Calculated properties

* tantalum monoboride (TaB) in P21/m, monoclinic: DFT-PBEsol mean density of states in a window of roughly ±0.4 eV centred on EF 0.215 states/eV per atom
* (110) Fe2Al surface in I41/amd, tetragonal, t_film = 5.0 Å: hybrid DFT (HSE06) mean density of states in a window of roughly ±0.2 eV centred on EF 0.293 states/eV per atom, DOS spin polarization near EF 1.36 %, largest local magnetic moment (spin contribution) 3.106 μB
* (100) HfZr2CN2 surface in I4/mmm, tetragonal, t_film = 9.7 Å: hybrid DFT (HSE06) E_vac − EF 2.79 eV
* ilmenite-type zinc metatitanate, substitutional Hg impurity at the Zn site, site fraction 1/8: hybrid DFT (HSE06) ΔE_sub 3.27 eV
* Mg4Nb4Fe3RuNi4 in P-43m: DFT (r2SCAN) computed E_gap 0.00 eV
* Si8C7Ge in Pmm2, orthorhombic: SCAN+rVV10 mean density of states in a window of roughly ±0.4 eV centred on EF 0.062 states/eV per atom
* (10-11) Au6Zn8Ga surface in R-3, rhombohedral, t_film = 11.9 Å: DFT (LDA) (remark: doubtful: the cells may differ in a second way, such as a distortion that only some of them made, so their differences needn't come from the stated change) E_vac − EF 4.92 eV
* Hf4SiGe3 in Pm-3m: DFT-PBEsol B0 127 GPa
* (010) Y2ScAu surface in Imm2, orthorhombic, t_film = 7.6 Å: DFT (r2SCAN) E_surf 1.05 J/m²
* yttrium orthoaluminate (YAlO3), (010)-cut slab, ~11 Å thick, indexed on the ordered crystal's axes, outermost O replaced by S: optB86b-vdW computed E_gap 1.97 eV
* (110) Cd2OTe surface in I-42d, tetragonal, t_film = 4.1 Å: DFT (r2SCAN) E_surf 0.28 J/m²
* (001) Sc6Ru5Co surface in Immm, orthorhombic, t_film = 6.7 Å: DFT (r2SCAN) mean density of states in a window of roughly ±0.2 eV centred on EF 1.055 states/eV per atom
* (001) tetragonal cesium pertechnetate surface, t_film = 13.9 Å: HLE16 IP 9.07 eV
* (110) Zr2NbBi surface in P4/mmm, tetragonal, t_film = 12.9 Å: DFT (r2SCAN) E_surf 1.28 J/m²
* BaUSi2O8 in Cmcm, neutral O vacancy (site 2 of 5), 24-atom cell, from the pure elements: DFT (r2SCAN) (remark: doubtful: it includes the strain energy of another functional's geometry) defect formation enthalpy ΔHf 3.91 eV
* (010) TiSi2C3 surface in Imm2, orthorhombic, t_film = 9.6 Å: mTASK IP 5.46 eV
* (001) AgCu surface in P4/nmm, tetragonal, t_film = 14.0 Å: hybrid DFT (HSE06) computed E_gap 0.00 eV
* Ba5Sb3 in P63/mcm, hexagonal, neutral vacant Sb site, periodic cell with 32 atoms: DFT (r2SCAN) average outward relaxation of the first-neighbor shell around the defect 0.045 Å, maximum host-atom displacement Δr_max 0.221 Å
* LaAl in Cmcm, orthorhombic, substitutional Cd impurity at the Al site (4-fold site), 25% Cd-doped: hybrid DFT (HSE06) mean density of states in a window of roughly ±0.4 eV centred on EF 0.507 states/eV per atom
* CrNi5 in P-62m, hexagonal, substitutional Al impurity at the Ni site (next to 3 Cr and 9 Ni), site fraction 1/30: DFT (r2SCAN) ΔE_sub -1.24 eV
* Li2MgSnSe3S in Pc, monoclinic: SevenNet-0 (machine-learned potential) ΔHf -0.98 eV per atom
* (110) Fe2Ir3Zn surface in P4/mmm, tetragonal, t_film = 3.8 Å: DFT-PBEsol E_vac − EF 5.19 eV
* Sr2MgIn3Al4 in P-4m2, tetragonal, substitutional Ga impurity at the Al site (site 1 of 3), site fraction 1/16: r2SCAN+rVV10 ΔE_sub -0.16 eV
* SrAg5Se4 in Immm, orthorhombic, neutral vacant Se site (4-fold site), periodic cell with 30 atoms: DFT-PBEsol average outward relaxation of the first-neighbor shell around the defect 0.000 Å, maximum host-atom displacement Δr_max 0.865 Å
* fcc Ir in Fm-3m, Ag substituting for Ir, 3.7% Ag: hybrid DFT (HSE06) mean density of states in a window of roughly ±0.4 eV centred on EF 0.750 states/eV per atom
* (101) Pt4GaSn surface in P4/mmm, tetragonal, t_film = 10.2 Å: MACE-MPA-0 (machine-learned potential) E_surf 1.28 J/m²
* ScCo2Ga3 in Cmcm, orthorhombic: DFT-PBEsol average volume per atom 14.3 Å³/atom
* Sc2ZrPd3 in P4/mmm, neutral Pd vacancy (8-fold site), 24-atom cell, from the pure elements: DFT-PBEsol defect formation enthalpy ΔHf 2.40 eV
* Ti2PdSi2 in P4/mbm, tetragonal: hybrid DFT (HSE06) (remark: doubtful: it includes the strain energy of another functional's geometry) ΔHf -0.88 eV per atom
* Ti12Mo2FeNi in Cmmm, orthorhombic: PET-OMat-S (machine-learned potential) Hill shear modulus 42.43 GPa, isotropic Young's modulus in the Voigt–Reuss–Hill (VRH) scheme 114.0 GPa, Γ-point frequency of the computational cell's topmost phonon branch 272.3 cm⁻¹, enthalpy of mixing ΔH_mix from the I4/mmm end members Ti6MoFe and Ti6MoNi -3.963 meV per atom, isotropic Poisson ratio (VRH) 0.344, longitudinal wave velocity of the polycrystalline aggregate 5.568 km s⁻¹
* Be2ZnSe3 in Cc: hybrid DFT (HSE06) computed lowest direct bandgap 3.856 eV
* PtCoO2 delafossite: AM05+U mean density of states in a window of roughly ±0.4 eV centred on EF 0.205 states/eV per atom